Simulation summary

When the reaction BuNH2 → C4H10N* + H* (by N-H scission, with the H going to the surface's N; BuNH2 = butylamine) on bare TiN(100) slab (1.16 nm² cell) is calculated with r²SCAN+rVV10, the Bader charge on the reacting Ti atom in the transition state is 1.94 e and the Bader charge on the reacting H atom in the transition state is 0.46 e.

We ran r²SCAN+rVV10 on the etch step CH3Cl(g) → CH3 (on 1 O) + Cl (on 1 Ti) (CH3Cl breaking its C-Cl bond) on clean (101) surface of anatase TiO$_{2}$ (1.16 nm² cell) and found that its Bader charge on the reacting Ti atom in the transition state is 2.32 e, its Bader charge on the reacting O atom in the transition state is -1.05 e, its Bader charge on the reacting C atom in the transition state is 0.13 e and its Bader charge on the reacting Cl atom in the transition state is -0.54 e.

When the reaction EtOH → C2H5O* + H* (by C-H scission, with further changes of bonds; EtOH = ethanol) on clean TiSi$_{2}$(001) with the C54 structure (1.57 nm² cell) is calculated with r²SCAN+rVV10 (remark: the slab has a lower form), the Bader charge on the reacting Ti atom in the transition state is 1.41 e, the Bader charge on the reacting C atom in the transition state is 0.23 e and the Bader charge on the reacting H atom in the transition state is -0.31 e.